First-principles data

Task: estimate the r²SCAN molecular dynamics result for the recoil ejection of NH from the surface of β-Si3N4(0001) with 6.0 F and 6.0 NH per nm² (COM kick to NH along the outward normal, E_recoil = 12.06 eV, 2 N-Si bonds to slab, group's N at depth 1.32 Å from topmost atom, A_cell = 1.50 nm², T = 0 K, one run).
Answer: local moment μ(NH) (within atomic spheres, t = 65.06 fs) 1.24 μB, local moment μ(NH) (within atomic spheres, t = 84.9 fs) 1.26 μB and local moment μ(NH) (within atomic spheres, t = 105.01 fs) 1.27 μB